ErCo2Zn2 [P4/nmm] was studied in DFT (PBE), where its unit-cell edge length a equals 3.739 Å and its c-axis lattice parameter equals 11.30 Å. Within DFT-LDA, InGaS2 [P-6m2] is found to have an average volume per atom of 22.8 Å³/atom.